Calculated properties

Task: estimate the r²SCAN result for the (100) SnVO₄ surface (space group No. 109).
Answer: surface formation energy 0.65 J/m^2

Task: estimate the HSE06 result for BaW₂O₆ (space group No. 63).
Answer: magnetic moment per atom 0.11 Bohr magnetons per atom

Q: What does r²SCAN give for the (111) L12 Fe₃Ni surface (space group No. 221)?
A: The surface formation energy is 2.31 J/m^2.

Task: estimate the r²SCAN result for ZrNi₄Sn (space group No. 216).
Answer: G-modulus 71 GPa and E 188 GPa

Q: What does r²SCAN+rVV10 give for LiB6C (space group Amm2)?
A: The magnetic moment per atom is 0.00 Bohr magnetons per atom.

Task: estimate the r²SCAN result for SrLaMnSbO₆ (space group No. 7).
Answer: V/N 13.2 Å³ per atom

Q: What does r²SCAN+U give for Ca₂TaMoO₆ (space group No. 11)?
A: The bulk modulus B is 172 GPa.

Q: What does r²SCAN give for Pr₂Co₃RuSi₄ (space group No. 115) (remark: 4f moments left out; the magnetic order is undecided)?
A: The magnetic moment per atom is 0.00 Bohr magnetons per atom.

Task: estimate the r²SCAN result for PrPd₂Si (space group No. 62).
Answer: bulk modulus B 122 GPa

Q: What does r²SCAN give for the (100) ScHf₄NbSi₄ surface (space group No. 83)?
A: The work function Φ is 3.53 eV.

Task: estimate the r²SCAN+U+rVV10 result for adamite-type Co₂(PO₄)(OH).
Answer: magnetic moment per atom 0.00 Bohr magnetons per atom

Q: What does r²SCAN give for Ruddlesden-Popper Ba2ZrO4 (space group I4/mmm)?
A: The calculated energy band gap is 3.61 eV.

Q: What does HSE06 give for AgIBr₄ (space group No. 15)?
A: The magnetic moment per atom is 0.00 Bohr magnetons per atom.

Task: estimate the r²SCAN result for Li₂CaSiSe₄ (space group No. 121).
Answer: magnetic moment per atom 0.00 Bohr magnetons per atom

Q: What does r²SCAN+rVV10 give for the (201) Sn₃S₄ surface (space group No. 12)?
A: The surface formation energy is 0.22 J/m^2.

Q: What does r²SCAN+rVV10 give for ZnIn₂SnSb₄ (space group No. 121)?
A: The crystallographic density D_x is 5.69 g/cc, the energy relative to the most stable decomposition products is 5 meV/atom and the cohesive energy per atom is 2.84 eV atom⁻¹.